Zn2AgBa (R-3m), (11-20)-oriented surface, film thickness 6.7 Å | optB88-vdW | E_vac − E_F 3.22 eV
FeNb8 (Fmmm), (001)-oriented surface, film thickness 13.6 Å | HSEsol | E_vac − E_F 4.81 eV
AgAuSr (P-6m2), (11-20)-oriented surface, film thickness 7.1 Å | rMS-RPBEl (remark: doubtful) | E_vac − E_F 3.19 eV
SnY2C (P63/mmc), (11-20)-oriented surface, film thickness 7.2 Å | EV93 | E_vac − E_F 2.04 eV
Ir2LaMg4 (P42/mnm), (100)-oriented surface, film thickness 12.6 Å | DFT-PBEsol | E_vac − E_F 3.84 eV
theta-CuAl2, (101)-oriented surface, film thickness 7.5 Å | DFT-PBEsol | E_vac − E_F 4.53 eV
CuRuYLa, (110) slab, ~7 Å thick, outermost Cu replaced by Ni | DFT-r2SCAN | E_vac − E_F 3.18 eV
SnRu2Mg2, (100) slab, thickness ≈ 10 Å, indices referred to the ordered cell, Zn substituted for the outermost Mg | DFT-HSE06 (remark: doubtful: the cells may be in different spin or electronic states, so their differences needn't come from the stated change) | E_vac − E_F 4.28 eV